* BiScO4 [P2/c]: DFT (r2SCAN) mass that the first step gives off as O2 2.5 %